DFT results

Ag₁₄AuSn (space group Amm2) by DFT (r2SCAN) => mean Bader basin volume V_Bader of Ag 17.4 Å³, mean Bader basin volume V_Bader of Au 20.5 Å³, mean Bader basin volume V_Bader of Sn 19.1 Å³
K₂CoSi₃O₈ (space group P1) by r2SCAN+U => mean Bader basin volume V_Bader of K 20.6 Å³, mean Bader basin volume V_Bader of Co 11.8 Å³, mean Bader basin volume V_Bader of Si 2.8 Å³, mean Bader basin volume V_Bader of O 17.4 Å³
Y₂PtSi₃ (space group Fmmm) by DFT (r2SCAN) => mean Bader basin volume V_Bader of Y 15.3 Å³, mean Bader basin volume V_Bader of Pt 28.2 Å³, mean Bader basin volume V_Bader of Si 19.4 Å³
BaAgAl₂ (space group Cmcm) by DFT (r2SCAN) => mean Bader basin volume V_Bader of Ba 30.2 Å³, mean Bader basin volume V_Bader of Ag 31.1 Å³, mean Bader basin volume V_Bader of Al 21.6 Å³
Ca₃AuGa₂ (space group Cmmm) by DFT (r2SCAN) => mean Bader basin volume V_Bader of Ca 14.4 Å³, mean Bader basin volume V_Bader of Au 35.3 Å³, mean Bader basin volume V_Bader of Ga 32.8 Å³
ScZrAu₂ (space group P4/mmm) by DFT (r2SCAN) => mean Bader basin volume V_Bader of Sc 11.1 Å³, mean Bader basin volume V_Bader of Zr 14.6 Å³, mean Bader basin volume V_Bader of Au 26.6 Å³
Ti₄Zn₅Ga (space group C2/m) by DFT (r2SCAN) => mean Bader basin volume V_Bader of Ti 12.0 Å³, mean Bader basin volume V_Bader of Zn 17.0 Å³, mean Bader basin volume V_Bader of Ga 19.1 Å³
BaAuZn (space group Immm) by DFT (r2SCAN) => mean Bader basin volume V_Bader of Ba 28.0 Å³, mean Bader basin volume V_Bader of Au 32.8 Å³, mean Bader basin volume V_Bader of Zn 23.2 Å³
BaSr₇Mo₈O₂₄ (space group P2) by r2SCAN+U => mean Bader basin volume V_Bader of Ba 20.7 Å³, mean Bader basin volume V_Bader of Sr 16.0 Å³, mean Bader basin volume V_Bader of Mo 10.2 Å³, mean Bader basin volume V_Bader of O 12.7 Å³
Cu₂O₂F (space group I4/mmm) by DFT (r2SCAN) => mean Bader basin volume V_Bader of Cu 9.6 Å³, mean Bader basin volume V_Bader of O 13.4 Å³, mean Bader basin volume V_Bader of F 17.7 Å³
LaMgSi (space group Pnma) by DFT (r2SCAN) => mean Bader basin volume V_Bader of La 25.4 Å³, mean Bader basin volume V_Bader of Mg 8.3 Å³, mean Bader basin volume V_Bader of Si 39.5 Å³
C₁₄H₂₂I₂N₂O₄PtS₂ (space group P1̄) by r2SCAN+rVV10 => mean Bader basin volume V_Bader of N 11.3 Å³, mean Bader basin volume V_Bader of H 6.0 Å³, mean Bader basin volume V_Bader of Pt 24.5 Å³, mean Bader basin volume V_Bader of C 10.5 Å³, mean Bader basin volume V_Bader of O 17.4 Å³, mean Bader basin volume V_Bader of S 16.9 Å³
BaCa₂Rh (space group Cmcm) by DFT (r2SCAN) => mean Bader basin volume V_Bader of Ba 37.2 Å³, mean Bader basin volume V_Bader of Ca 25.6 Å³, mean Bader basin volume V_Bader of Rh 48.4 Å³
TlCmW₂O₈ (space group C2/c) by DFT (r2SCAN) => mean Bader basin volume V_Bader of Tl 26.1 Å³, mean atomic basin volume of curium from Bader analysis 16.6 Å³, mean Bader basin volume V_Bader of W 9.2 Å³, mean Bader basin volume V_Bader of O 13.2 Å³
BaSi₂P₂ (space group P4₂mc) by DFT (r2SCAN) => mean Bader basin volume V_Bader of Ba 26.3 Å³, mean Bader basin volume V_Bader of Si 15.5 Å³, mean Bader basin volume V_Bader of P 30.1 Å³
CaPdPtAl5 (space group Imm2) by DFT (r2SCAN) => mean Bader basin volume V_Bader of Ca 14.4 Å³, mean Bader basin volume V_Bader of Pd 34.9 Å³, mean Bader basin volume V_Bader of Pt 38.8 Å³, mean Bader basin volume V_Bader of Al 11.5 Å³
KAc2(IO6)(O2) (space group P2/m) by DFT (r2SCAN) => mean Bader basin volume V_Bader of K 19.4 Å³, mean Bader basin volume V_Bader of Ac 20.7 Å³, mean Bader basin volume V_Bader of I 8.4 Å³, mean Bader basin volume V_Bader of O 13.8 Å³
ScRhGa (space group Pnma) by DFT (r2SCAN) => mean Bader basin volume V_Bader of Sc 11.4 Å³, mean Bader basin volume V_Bader of Rh 22.8 Å³, mean Bader basin volume V_Bader of Ga 16.6 Å³
Y₃SbO₃ (space group C2/m) by DFT (r2SCAN) => mean Bader basin volume V_Bader of Y 14.1 Å³, mean Bader basin volume V_Bader of Sb 40.5 Å³, mean Bader basin volume V_Bader of O 15.6 Å³
Y₄Ga₅Si₂ (space group P2/m) by DFT (r2SCAN) => mean Bader basin volume V_Bader of Y 16.6 Å³, mean Bader basin volume V_Bader of Ga 23.9 Å³, mean Bader basin volume V_Bader of Si 22.6 Å³